Simulation summary

α-cristobalite SiO₂(101) with a surface OCH₃ density of 4.9 nm⁻², band of the Si-O stretch of O bonded to C and Si (mixed with the O-C stretch of CH3 bonded to O; motion of the slab's own bonds; 8 modes per cell), lateral cell size 1.6 nm² by PBEsol (remark: such values missed their lab check in r2SCAN+rVV10; less sure, as it couples to atoms that were held) → harmonic wavenumber (intensity-weighted mean) 819 cm-1
o-HfO₂ [Pca2₁], pair made of C replacing O and Mg replacing Hf, charge +2, at a 3-fold site of O, C1 symmetry, local vibrational mode: the 2nd highest of 3, mainly a stretch of O-C by r2SCAN (remark: its lab check passed, but had no case like this) → harmonic wavenumber 1185 cm-1, harmonic wavenumber (¹³C in place of ¹²C at the defect's C) 1155 cm-1, harmonic wavenumber (¹⁸O in place of ¹⁶O at an O 1.32 Å from the defect's C) 1166 cm-1
bare (0001) facet of β-phase Si₃N₄, band of the C-H stretch of CH3 bonded to N (the higher in wavenumber of 2 such; one mode per cell) at the reacting site after the step SiMe3(NMe2) → SiMe3* + NMe2*, lateral cell size 1.5 nm² by rev-vdW-DF2 (remark: such values missed their lab check in r2SCAN+rVV10; the product may have lower forms) → harmonic wavenumber 2955 cm-1
A-type La₂O₃, pair made of Zr replacing La and a H interstitial, charge 0, C1 but nearly Cs symmetry, local vibrational mode: the 2nd highest of 5 by r2SCAN (remark: the structure may be metastable in r2SCAN) → harmonic wavenumber 932 cm-1, harmonic wavenumber (70-site cell, one k-point) 930 cm-1, harmonic wavenumber (D in place of the defect's H) 687 cm-1